Calculations on adsorbed NH₃ + adsorbed Cl → adsorbed NH₂ + adsorbed HCl on Si-terminated NbSi₂(101̄2) with rev-vdW-DF2 yield a N-H distance in the transition state (breaking bond) of 1.64 Å, a H-Cl distance in the transition state (forming bond) of 1.39 Å, a magnitude of the transition state's imaginary frequency (rigid slab) of 139 cm-1, a net Bader charge on the adsorbate in the transition state of -0.76 e and a zero-point correction to the forward barrier of -0.17 eV.